First-principles data

Within r2SCAN with spin–orbit coupling, CrFO4P (space group P-1) is found to have a MCA constant of 0.061 MJ/m³ and an anisotropy energy E_ani of 0.031 meV per magnetic atom. Within r2SCAN with spin–orbit coupling, Fe5Sb2 (space group Ibam) is found to have a MCA constant of 0.0046 MJ/m³ and an anisotropy energy E_ani of 0.0006 meV per magnetic atom. AlTaV2 (space group P4/mmm) was studied in r2SCAN with spin–orbit coupling, where its MCA constant equals 0.088 MJ/m³ and its anisotropy energy E_ani equals 0.017 meV per magnetic atom. Within r2SCAN with spin–orbit coupling, CoRhGe (space group P4/nmm) is found to have a MCA constant of 0.26 MJ/m³, an anisotropy energy E_ani of 0.064 meV per magnetic atom, a magnetocrystalline anisotropy field μ₀H_A of 1.3 T, a dimensionless magnetic hardness (κ) of 1.14 and an upper limit of the energy product of 49 kJ/m³. Within r2SCAN with spin–orbit coupling, Br3EuSbSr2 (space group P4/mmm) is found to have a MCA constant of -0.41 MJ/m³ and an anisotropy energy E_ani of -0.66 meV per magnetic atom. Within r2SCAN with spin–orbit coupling, Ni6RhV (space group Amm2) is found to have a MCA constant of 0.038 MJ/m³ and an anisotropy energy E_ani of 0.0030 meV per magnetic atom. Within r2SCAN with spin–orbit coupling, B2Ca2CoFe (space group P-4m2) is found to have a MCA constant of -0.33 MJ/m³ and an anisotropy energy E_ani of -0.21 meV per magnetic atom. Co4Ni15Pd (space group P4/mmm) was studied in r2SCAN with spin–orbit coupling, where its MCA constant equals -1.31 MJ/m³ and its anisotropy energy E_ani equals -0.093 meV per magnetic atom. Hf3Zr3FeGa2 (space group P-62m) was studied in r2SCAN with spin–orbit coupling, where its MCA constant equals 0.033 MJ/m³ and its anisotropy energy E_ani equals 0.036 meV per magnetic atom. Within r2SCAN with spin–orbit coupling, AlNi9Sn2 (space group P4/mmm) is found to have a MCA constant of 0.086 MJ/m³ and an anisotropy energy E_ani of 0.015 meV per magnetic atom. Within r2SCAN with spin–orbit coupling, CaCo4Zn8 (space group I4/mmm) is found to have a MCA constant of 0.040 MJ/m³, an anisotropy energy E_ani of 0.011 meV per magnetic atom, a magnetocrystalline anisotropy field μ₀H_A of 0.29 T, a dimensionless magnetic hardness (κ) of 0.65 and an upper limit of the energy product of 24 kJ/m³. Mo5Cr3 (space group Cmmm) was studied in r2SCAN with spin–orbit coupling, where its MCA constant equals 0.069 MJ/m³ and its anisotropy energy E_ani equals 0.0070 meV per magnetic atom.